hexagonal lanthanum sesquioxide, oxygen divacancy, charge +1, spin 1/2, on the O site with 6 La at a mean 2.73 Å and the O site with 4 La at a mean 2.39 Å, about Cs symmetry / PBEsol on HSE06 geometries / net spin on all the La atoms 0.77 electrons / net spin on all the O atoms 0.23 electrons
monoclinic zirconium(IV) oxide, La substitutional on Zr, charge +2, spin 3/2, about C1 symmetry / DD-PBE0 on HSE06 geometries (remark: a lower, rearranged state exists) / net spin on all the La atoms 0.04 electrons / net spin on all the O atoms 3.07 electrons / net spin on all the Zr atoms -0.11 electrons